{"formula": "Mn2AgAl", "sg": "No. 123", "case": "spins ferromagnetic", "xc": "GGA-PBE", "density of states within about 0.4 eV of the Fermi level [states/eV per atom]": 0.788, "spin polarisation near the Fermi level [%]": -34.91, "largest spin moment on one atom [μB]": 2.697}
{"formula": "Ti3Nb3C2N4", "sg": "No. 156", "xc": "LDA", "remark": "doubtful", "density of states within about 0.4 eV of the Fermi level [states/eV per atom]": 0.361}
{"formula": "Sn", "sg": "Pm-3m", "xc": "WC", "remark": "doubtful", "density of states within about 0.4 eV of the Fermi level [states/eV per atom]": 0.555}
{"formula": "NbMo", "sg": "No. 221", "xc": "WC", "density of states within about 0.4 eV of the Fermi level [states/eV per atom]": 0.656}